Hf2NiSi2 (C2/m) / r2SCAN meta-GGA / magnetization M: 0.0 μB per atom
(0001)-oriented Gd₃InO₆ surface (No. 148) / r2SCAN meta-GGA (remark: may be polar) / surface energy σ: 1.4 J m-2
Pb3V2O8 (R-3m), (11-20) surface / r²SCAN+rVV10 / surface energy σ: 0.6 J m-2
LiAl₃P₂Se₂ (No. 115) / r2SCAN meta-GGA / formation energy from the elements: -1.0 eV per atom
V₃In₂C (No. 213) / r2SCAN meta-GGA / formation energy from the elements: 0.0 eV per atom
ScV₃O₉ (No. 15) / r2SCAN meta-GGA / magnetization M: 0.0 μB per atom
Mg₂HgTe₂Se (No. 36) / G0W0 with spin-orbit coupling / calculated E_gap: 2.4 eV
FeCuZn (P4/nmm) / r2SCAN meta-GGA / magnetization M: 0.0 μB per atom
Mg₄ZnO₅ (No. 87) / r2SCAN meta-GGA / calculated E_gap: 4.1 eV
C12TeF10 (P21) / r²SCAN+rVV10 / incompressibility: 13 GPa
Fe17O18 (P-1) / r²SCAN+U / energy lowering from the trial's own spin structure to the most stable one found, whether collinear or non-collinear: 0.0 meV per magnetic atom / non-collinear energy gain ΔE at fixed cell and atomic positions: 0.0 meV per magnetic atom / noncollinear (NCL) energy gain ΔE vs. the lowest collinear (CL) state: 0.0 meV per magnetic atom / noncoplanar stabilization energy relative to the most stable coplanar or collinear spin configuration: 0.0 meV per magnetic atom / energy of the FM state above the lowest magnetic order (collinear or noncollinear): 46 meV per magnetic atom / magnetisation μ₀M with spins free to rotate: 0.00 T
Mn2Sn3O8 (C2/m) / r2SCAN meta-GGA / atomic volume: 13 Å³ per atom